1. Ba$_3$SrIr$_2$O$_9$ (010) (C2/c), outermost layer Ba (out of BaO), subsurface 2 Sr, O (out of BaO) and 4 O: r2SCAN E$_{vac}$ − E$_F$ 1.12 eV
2. BaCuSn2 (Cmcm), (010) surface, ending in Cu over 2 Sn: r2SCAN E$_{vac}$ − E$_F$ 4.59 eV
3. Sr2In2O5 (C2/m), La on Sr's site: HSE06 (+/0) donor level above the valence band 3.01 eV, (+/0) donor level below the conduction band 0.02 eV
4. delafossite palladium cobalt oxide, O vacancy hopping, path: the easiest: r²SCAN+U on a learned potential's paths migration barrier E$_m$ 4.17 eV